DFT results

Compound  Space group  Case  Functional  Remark  Average electron effective mass [m_e]  experiment
Bi4S3Te3  R3m  uniaxially strained by +2% along [1-100], zero transverse strain  PBE+D3(BJ)  doubtful  0.26  -
wurtzite aluminum antimonide  P6_3mc  (11-20) biaxial strain, ε = +0.5%  DFT (PBE)  -  0.15  unstrained AlSb (zincblende, F-43m): electron mass 0.39 m_e (X minimum)
Zn5S4Se  Imm2  -  DFT-LDA  -  0.14  -
TaYBr7Cl  P1  (100) biaxial strain, ε = +2.4%  DFT-LDA  -  1.40  -